DFT results

ScBi₂SbS₆ (P1), uniaxial strain ∥ [001]: -1.2%; PBEsol (remark: without LO-TO splitting); highest Γ-point phonon frequency 331 cm^-1
Pb₂Sn₂HgS₅ (Cm), biaxial ε∥ = +0.75%, (010) plane; MACE-MPA-0 (machine-learned potential); volume per atom 27 Å^3/atom